{"compound": "As vacancy near the pseudomorphic Al0.25Ga0.75As/GaAs(001) interface", "system": "in GaAs, 3.5 Å from interface 1, bonded to 4 Ga atoms", "method": "HSE06", "remark": "one site in one model; this method missed its lab check", "isotropic Ga-69 hyperfine coupling of the atom with the most spin (charge state 0) [MHz]": 1800.9}
{"compound": "near-interface V_N, SiO2 on the polar faces of Al0.25Ga0.75N", "system": "5.9 Å into the Al0.25Ga0.75N from interface 2 (N-face (000-1) Al0.25Ga0.75N against SiO2), site bonded to 2 Al + 2 Ga", "method": "HSE06", "remark": "one site in one model; this method missed its lab check", "isotropic Ga-69 hyperfine coupling of the atom with the most spin (charge state 0) [MHz]": 1352.3}